First-principles data

crystal  symmetry  case  theory  remark  result
TaScBa2O6  P4/mmm  -  GGA-PBE  doubtful  conduction-band effective mass 0.45 m0
VAl  P-6m2  (0001) plane strained biaxially by +1.5%  GGA-PBEsol  -  mean atomic volume 14.5 Å3/atom
MgHgTe2  R3m  -  r²SCAN  -  mean atomic volume 34.6 Å3/atom
MnZnTe2  Pmmm  (010) plane strained biaxially by +1.5%  GGA-PBEsol  -  lattice parameter a 4.025 Å; unit cell dimension b 3.937 Å; cell parameter along the c axis 5.758 Å; density 6.834 g/cm³; mean NN distance 2.815 Å; shortest Zn–neighbor distance in the first coordination shell 2.815 Å